DFT results

Compound & Case & Method & Remark & Activation free energy at 25 °C (largest rise from the reactants or any earlier minimum) [kJ/mol] & log10 of the Eyring rate constant per bond (s⁻¹) at 25 °C and 1 M etchant \\
\hline
aqueous cleavage of the Si-O bond of Si(CH2Cl)(OH)2-OSiH3 (a cluster model of a low-k film or a silane's monolayer) by F⁻ & 3 extra explicit H2O, [etchant] = 1 M, associative pathway & PBE0-D3(BJ)/SMD//B3LYP-D4 & this method missed its lab check & 63.8 & 1.6 \\